When H impurity at the Σ9 (221)[1$\bar{1}$0] symmetric tilt grain boundary in face-centered cubic Rh (ground-state interstitial site, Γ = 1/0.87 atoms/nm²) is calculated with DFT (r2SCAN) (remark: this method missed its lab check), the solute trapping energy relative to an interstitial site in bulk Rh, negative if trapped is -0.34 eV.